Compound, Symmetry, Case, Functional, Remark, Result
ZnInGaO4, R3m, "Al on Ga's site, ordered model, neutral, averaged over directions", HSE06 (partly with r2SCAN force constants) + T-matrix and Boltzmann transport, "the same calculation in r2SCAN missed its lab check; the real, disordered material conducts heat much less well", lattice thermal conductivity (LTC) with 1 × 10^17 defects/cm^3 at room temperature 25.4 W/m-K; phonon thermal conductivity at room temperature and a defect density of 1 × 10¹⁸ cm⁻³ 25.4 W/m-K; κL at room temperature with 1 × 10¹⁹ defects/cm³ 25.3 W/m-K; phonon thermal conductivity at room temperature and a defect density of 1 × 10²⁰ cm⁻³ 24.7 W/m-K; 300 K lattice thermal conductivity at a defect density of 1E21 cm-3 21.1 W/m-K
elementary step Ta(NH)Br* → Ta(HBr)N* on the N termination of ε-TaN(10-11), -, -, rev-vdW-DF2, this method missed its lab check, activation energy from the adsorbed reactant 2.72 eV
monoclinic HfO2, P21/c, "interstitial Fe, charge 0, spin 1, about C1 symmetry, nucleus: O with 4 Hf at 2.16 to 2.32 Å and 1 Fe at 2.41 Å, 2.41 Å from the atom with the most spin", HSE06, -, smallest-magnitude principal value of the ¹⁷O hyperfine tensor -11.7 MHz; intermediate-magnitude principal value of the ¹⁷O hyperfine tensor -12.0 MHz; principal component of A(¹⁷O) with the largest absolute value -21.4 MHz; core-polarization contribution to the ¹⁷O isotropic hyperfine coupling constant 2.11 MHz
CaSi, Cmcm, Si on Ca's site paired with one Ca vacancy, PBEsol + transition-state theory with r2SCAN vibrations, the same calculation in r2SCAN missed its lab check on diffusion in compounds; a lower path may exist, log10 of the defect diffusion coefficient along the b axis in cm²/s at 300 °C -9.7
(110) surface of silicon with every outermost atom terminated by a single hydrogen atom, -, "etch step (*Si)(*SiH)2SiH + HBr(g) → (*Si)(*SiH)2SiBr + H2(g) (HBr replacing H), lateral cell size: 1.25 nm²", HSE06-D3(BJ)//r2SCAN+rVV10, r2SCAN+rVV10 missed its lab check on barriers, E_act (adsorbed reactants → TS) 1.25 eV; transition-state energy relative to the separated reactants 1.07 eV; reverse activation barrier with respect to the adsorbed final state 1.29 eV
gas-phase reaction GaCl2(O2CH) → GaHCl2 + CO2, -, -, transition-state theory on ωB97M(2)//PBE0-D3(BJ), not checked against measurements, lg(k∞/s⁻¹) at T = 200 °C -5.0; lg(k∞/s⁻¹) at T = 300 °C -1.8; lg(k∞/s⁻¹) at T = 400 °C 0.5
cubic IrAl, Pm-3m, "unsupported nanowire of diameter 1.84 nm with its axis along [110], made, 84 atoms/cell, cell formula Al42Ir42, 300 K, I ∥ wire axis", r2SCAN, not checked against measurements; the k-mesh may miscount a channel, ballistic conductance for a Fermi level shift of -0.2 eV 12.1 G₀; ballistic conductance for a Fermi level shift of -0.1 eV 11.8 G₀; ballistic conductance for a Fermi level shift of +0.1 eV 12.4 G₀; ballistic conductance for a Fermi level shift of +0.2 eV 13.1 G₀
perovskite (SrHfO3)_8 cell with La occupying 2 of the Sr positions and 1 more left vacant, -, "configuration: lowest-energy found, stress: none, space group: Pm, axes: pseudocubic (a ≤ b ≤ c)", r2SCAN+rVV10, not checked against measurements, lattice parameter along the a axis 4.057 Å; unit-cell dimension b 4.057 Å; c-axis length 4.084 Å; V/Z 67.22 Å^3; average M–X–M angle between connected octahedra 156.8 °; largest absolute difference between a cell angle and 90° 0.3 °